Simulation summary

When Mg4Ag2In5 in No. 10 is calculated with DFT-r2SCAN, the ħω_p is 6.28 eV, the Fermi velocity vF (rms) is 10.1 ×10⁵ m/s, the λ × ρ0 is 13.4 ×10⁻¹⁶ Ω m², the minimum plasma energy ħω_p is 5.61 eV, the plasma frequency along the direction where it is highest is 7.17 eV and the product of resistivity and electron mean free path along the most favourable axis is 11.2 ×10⁻¹⁶ Ω m².
We ran DFT-r2SCAN on TiCr in No. 11 and found that its ħω_p is 2.55 eV, its Fermi velocity vF (rms) is 2.40 ×10⁵ m/s, its λ × ρ0 is 19.7 ×10⁻¹⁶ Ω m², its minimum plasma energy ħω_p is 2.06 eV, its plasma frequency along the direction where it is highest is 2.82 eV and its product of resistivity and electron mean free path along the most favourable axis is 15.5 ×10⁻¹⁶ Ω m².
When Mg2IrCu in No. 225 is calculated with DFT-r2SCAN, the ħω_p is 6.35 eV, the Fermi velocity vF (rms) is 8.25 ×10⁵ m/s and the λ × ρ0 is 10.6 ×10⁻¹⁶ Ω m².
We ran DFT-r2SCAN on Ba2SrZn9 in No. 166 and found that its ħω_p is 4.24 eV, its Fermi velocity vF (rms) is 5.79 ×10⁵ m/s, its λ × ρ0 is 17.0 ×10⁻¹⁶ Ω m², its minimum plasma energy ħω_p is 4.11 eV, its plasma frequency along the direction where it is highest is 4.29 eV and its product of resistivity and electron mean free path along the most favourable axis is 16.4 ×10⁻¹⁶ Ω m².
When Ag2Au3 in P-1 is calculated with DFT-r2SCAN, the ħω_p is 7.57 eV, the Fermi velocity vF (rms) is 12.2 ×10⁵ m/s, the λ × ρ0 is 10.8 ×10⁻¹⁶ Ω m², the minimum plasma energy ħω_p is 7.29 eV, the plasma frequency along the direction where it is highest is 7.90 eV and the product of resistivity and electron mean free path along the most favourable axis is 10.0 ×10⁻¹⁶ Ω m².
When SrWNiP2 in No. 119 is calculated with DFT-r2SCAN, the ħω_p is 2.66 eV, the Fermi velocity vF (rms) is 3.44 ×10⁵ m/s, the λ × ρ0 is 24.6 ×10⁻¹⁶ Ω m², the minimum plasma energy ħω_p is 2.44 eV, the plasma frequency along the direction where it is highest is 2.76 eV and the product of resistivity and electron mean free path along the most favourable axis is 24.4 ×10⁻¹⁶ Ω m².
We ran DFT-r2SCAN on Ti5V7 in P-3m1 and found that its ħω_p is 1.52 eV, its Fermi velocity vF (rms) is 1.05 ×10⁵ m/s, its λ × ρ0 is 24.9 ×10⁻¹⁶ Ω m², its minimum plasma energy ħω_p is 1.19 eV, its plasma frequency along the direction where it is highest is 1.66 eV and its product of resistivity and electron mean free path along the most favourable axis is 21.6 ×10⁻¹⁶ Ω m².
We ran DFT-r2SCAN on SrLaPt8B2 in No. 191 and found that its ħω_p is 3.75 eV, its Fermi velocity vF (rms) is 5.57 ×10⁵ m/s, its λ × ρ0 is 21.8 ×10⁻¹⁶ Ω m², its minimum plasma energy ħω_p is 2.85 eV, its plasma frequency along the direction where it is highest is 5.10 eV and its product of resistivity and electron mean free path along the most favourable axis is 13.0 ×10⁻¹⁶ Ω m².